Simulation summary

- orthorhombic VO2F (vanadium dioxyfluoride) in Pnma, No. 62: r²SCAN+rVV10 density 3.60 g/cm^3, energy above the lowest-energy combination of other phases 8 meV atom⁻¹, cohesive energy of the solid 5.54 eV per atom